3C-SiC, substitutional Sc on the Si site, 3C polytype, charge 0, spin 1/2, about C3v symmetry, nucleus: C with 4 Si at 1.88 to 1.89 Å, 2.82 Å from the atom with the most spin, mean of 3 alike
functional: HSE06 hybrid DFT
carbon-13 contact hyperfine coupling: 12.1 MHz
dipolar ¹³C hyperfine coupling constant T (A∥ = a_iso + 2T): 6.67 MHz
site spin magnetisation (Voronoi-cell integration): 0.059 electrons
s-orbital spin population in the atom's PAW sphere: 0.003 electrons
atomic p spin population ρp (PAW sphere): 0.035 electrons

diamond (C), Mo on a lattice site, charge 0, spin 1, about Td symmetry, nucleus: C with 4 C at 1.52 to 1.54 Å, 5.07 Å from the atom with the most spin, mean of 12 alike
functional: r2SCAN on HSE06 geometries
remark: in a test radical the isotropic part was over 25% off the all-electron value
carbon-13 contact hyperfine coupling: 0.99 MHz
dipolar ¹³C hyperfine coupling constant T (A∥ = a_iso + 2T): 0.14 MHz